- O vacancy whose neighbors include 2 N in place of 2 O, near the interface of a-SiO2 on a-InGaZnO4, 1.2 Å into the amorphous InGaZnO4 from interface 2: DFT-HSE06 (remark: one site in one model) net spin polarization N↑ − N↓ in charge state 0 0.00 μB
- substitutional Si on an Ga site with added H near the amorphous HfO2/amorphous InGa3Zn2O8 interface, 3.0 Å into the amorphous InGa3Zn2O8 from interface 1: DFT-HSE06 (remark: one site in one model) net spin polarization N↑ − N↓ in charge state +2 0.00 μB
- O vacancy with added H and F near the interface of amorphous Al2O3 on amorphous InGaZnO4, 0.4 Å into the amorphous Al2O3 from interface 2: DFT-HSE06 (remark: one site in one model) net spin polarization N↑ − N↓ in charge state +1 1 μB, Hirshfeld spin population of the most spin-polarized atom, In, charge state +1 0.33 μB
- Hf on Zn's site with added H near the interface of amorphous Al2O3 on amorphous InGaZn4O7, 2.3 Å into the amorphous InGaZn4O7 from interface 1: DFT-HSE06 (remark: one site in one model) net spin polarization N↑ − N↓ in charge state +2 1 μB, Hirshfeld spin population of the most spin-polarized atom, In, charge state +2 0.27 μB
- V_S defect in a suspended 1T-SnS2 monolayer: DFT-HSE06 (remark: such sites, shapes and spins missed their lab check) μ_spin, net, at charge +2 0.0 μB, μ_spin, net, at charge +1 1 μB, μ_spin, net, at charge 0 0.0 μB, μ_spin, net, at charge -1 1 μB, μ_spin, net, at charge -2 0.0 μB
- single S atom on freestanding pristine hexagonal 2L-SiO2, at the transition state for passing through: HSE06-D3(BJ) on r2SCAN+rVV10 geometries total m_spin 2 μB, theoretical gap between the highest occupied and lowest unoccupied states at Γ for a sheet supercell of 84 atoms 2.69 eV
- Cl on an outer site of N in free-standing monolayer MoSi2N4: DFT-HSE06 (remark: such sites, shapes and spins missed their lab check) μ_spin, net, at charge -1 1 μB, shortest Cl–Si bond length, charge state -1 2.27 Å, Bader (QTAIM) charge of the Cl atom, q = -1 -0.77 e, μ_spin, net, at charge -2 0.0 μB, shortest Cl–Si bond length, charge state -2 2.30 Å, Bader (QTAIM) charge of the Cl atom, q = -2 -0.80 e
- single O vacancy in the near-interface region of an amorphous Al2O3/(-201)-oriented β-Ga2O3 structure, 3.1 Å into the β-Ga2O3 from interface 2, at a site bonded to 3 Ga: DFT-HSE06 (remark: one site in one model) net spin polarization N↑ − N↓ in charge state 0 0.00 μB, smallest Ga-Ga interatomic distance across the vacant site (charge state 0) 3.12 Å
- Cl_Se in free-standing monolayer GaSe: DFT-HSE06 (remark: such sites, shapes and spins missed their lab check) μ_spin, net, at charge +1 0.0 μB, shortest Cl–Ga bond length, charge state +1 2.55 Å, Bader (QTAIM) charge of the Cl atom, q = +1 -0.65 e, μ_spin, net, at charge 0 1 μB, shortest Cl–Ga bond length, charge state 0 2.40 Å, Bader (QTAIM) charge of the Cl atom, q = 0 -0.64 e
- N dangling bond (backed by three Ga) with O in place of the N near the interface of Al2O3 on GaN(0001), 1.2 Å into the GaN from interface 2, the N face, (000-1), of GaN against Al2O3: DFT-HSE06 (remark: one site in one model) net spin polarization N↑ − N↓ in charge state 0 0.00 μB, distance from the O atom to its nearest bonded neighbor, Ga, in the 0 charge state 1.915 Å, IAO atomic charge of O for the defect in charge state 0 -0.74 e
- Si vacancy with added H near the interface of SiO2 on the polar faces of 4H-SiC, 3.2 Å into the 4H-SiC from interface 1, the Si face, (0001), of 4H-SiC against SiO2: DFT-HSE06 (remark: one site in one model; a broken-symmetry spin state) net spin polarization N↑ − N↓ in charge state 0 1 μB, distance from the H atom to its nearest bonded neighbor, C, in the 0 charge state 1.104 Å, IAO atomic charge of H for the defect in charge state 0 0.20 e, Hirshfeld spin population of the most spin-polarized atom, C, charge state 0 0.57 μB
- ordinary Si–Si bond in the vicinity of the interface of nitrided SiO2 with (001) silicon, 1.2 Å into the Si from interface 1, at a site bonded to 1 N + 3 Si: DFT-HSE06 (remark: one site in one model) net spin polarization N↑ − N↓ in charge state 0 0.00 μB, smallest Si-Si interatomic distance across the vacant site (charge state 0) 2.51 Å
- P on In's site near the interface of HfO2 on In-terminated InP(001), 3.6 Å into the InP from interface 1, the upper cation-terminated (001) face of InP against HfO2, at a site bonded to 4 P: DFT-HSE06 (remark: one site in one model; its depth differs with its charge) net spin polarization N↑ − N↓ in charge state +2 0.00 μB, distance from the P atom to its nearest bonded neighbor, O, in the +2 charge state 1.636 Å, IAO atomic charge of P for the defect in charge state +2 0.57 e
- vacant O site near the boundary between non-crystalline Al2O3 and non-crystalline InGa3Zn2O8, 4.9 Å into the amorphous InGa3Zn2O8 from interface 1, at a site bonded to 1 Ga + 1 In + 1 Zn: DFT-HSE06 (remark: one site in one model) net spin polarization N↑ − N↓ in charge state +1 1 μB, shortest interatomic distance across the vacant site, Zn-In, for charge state q = +1 3.22 Å, Hirshfeld spin population of the most spin-polarized atom, In, charge state +1 0.35 μB
- single F atom interacting with a free-standing graphene sheet with one C vacancy, at the transition state for passing through: HSE06-D3(BJ) on r2SCAN+rVV10 geometries total m_spin 1 μB
- free-standing 2H-MoTe2 monolayer with Br at the Te site: DFT-HSE06 (remark: the spin is unsure; may be a broken-symmetry spin state; such sites, shapes and spins missed their lab check) μ_spin, net, at charge -1 2 μB